DFT results

Fe2Al3 (C2/m) by DFT-r2SCAN => bulk modulus 131 GPa
orthorhombic La2O4Sr (No. 63), (130)-oriented surface by RPBE => adsorption energy of C by RPBE 4.51 eV
Al3BO6 (P21/m) by DFT-r2SCAN => magnetic moment 0.00 μB/atom
monoclinic AsCoGe (No. 14), (10-1)-oriented surface by DFT-r2SCAN => work function 4.80 eV
tetragonal ordered Ba0.75Ca0.25F2 (No. 139) by DFT-r2SCAN => formation energy -4.17 eV/atom
monoclinic Bi2O11Ti4 (No. 12) by DFT-r2SCAN => density 6.29 g/cm³, energy above competing phases -2 meV/atom, cohesive energy 5.96 eV/atom [experimental value: Bi2O11Ti4 (C2/c): density 6.1 g/cm³ (single crystal, pycnometric)]
trigonal AgGa7Se8 (No. 164) by r²SCAN+rVV10 => formation energy -0.53 eV/atom
monoclinic Ba31BrHO31 (No. 5) by DFT-r2SCAN => volume 21.5 Å³/atom
orthorhombic As2O5Sn (No. 60), arsenic-site zirconium (Zr(As)) by the study of a defect in HSE06 (with r²SCAN's lattice and size correction) => Zr's donor level below the conduction-band bottom, by HSE06 0.64 eV, defect's acceptor level by HSE06, above the valence-band top 1.46 eV, defect's deepest level by HSE06, from the nearer band edge 0.64 eV
orthorhombic AsSSc (No. 62) by DFT-r2SCAN => volume 19.8 Å³/atom
tetragonal F2Pd (No. 87) by DFT-r2SCAN => magnetic moment 0.00 μB/atom
LiY4AlSi2 (C2/m) by DFT-r2SCAN => magnetic moment 0.00 μB/atom